r2SCAN meta-GGA run on La7Se10 (space group I-4, No. 82) finished: ΔH_f = -2.33 eV per atom
r2SCAN meta-GGA run on Pd2Ta2C (space group P-3m1, No. 164) finished: rigidity modulus = 53 GPa, Young's modulus of elasticity = 145 GPa
r2SCAN+U run on TiFeNaO4 (space group Pmc2_1, No. 26) finished: magnetic moment per atom = 0.00 Bohr magnetons per atom
r2SCAN+U+rVV10 run on Ni3NaO6 (space group C2/m, No. 12) (remark: the magnetic order is undecided) finished: magnetic moment per atom = 0.10 Bohr magnetons per atom
r2SCAN meta-GGA run on Sn3Ag4PtLi4 (space group P3m1, No. 156) finished: magnetic moment per atom = 0.00 Bohr magnetons per atom
r2SCAN meta-GGA run on YGe2 (space group Cmcm, No. 63), (111) facet finished: surface energy = 0.72 J m⁻²
r2SCAN+rVV10 run on AlInCu2SeS3 (space group P1, No. 1) finished: magnetic moment per atom = 0.00 Bohr magnetons per atom
r2SCAN meta-GGA run on ErCsS2 (space group R-3m, No. 166), (10-17) facet finished: surface energy = 0.41 J m⁻²
r2SCAN+rVV10 run on InNbO3 (space group P4mm) finished: ΔH_f = -2.23 eV per atom
r2SCAN meta-GGA run on NaSr2SO9SeH (space group P3_121, No. 152) finished: ρ = 3.70 g/cm³, E_compound − E_competing phases = 60 meV per atom, cohesive energy of the solid = 4.49 eV per atom
an optimally tuned hybrid with spin-orbit coupling run on Th2N2Po (space group I4/mmm) finished: calculated energy gap = 1.37 eV
DFT (PBEsol) run on ZnHg4Sc2 (space group P4/mmm, No. 123) finished: ΔH_f = -0.28 eV per atom
r2SCAN+rVV10 run on AuSr2O3 (space group C2/m, No. 12) finished: cell volume per atom = 15.9 Å³/atom
r2SCAN+rVV10 run on InKSe (space group Cmcm, No. 63) finished: rigidity modulus = 14 GPa, Young's modulus of elasticity = 36 GPa
HSE06 hybrid DFT run on Ga3Mg2S6 (space group P1, No. 1) finished: ΔH_f = -1.03 eV per atom
r2SCAN meta-GGA run on K2ZnO2 (space group Ibam) finished: ρ = 3.49 g/cm³, E_compound − E_competing phases = -18 meV per atom, cohesive energy of the solid = 3.25 eV per atom [lab value: density = 3.36 g/cm³ (single crystal, directly measured, not X-ray)]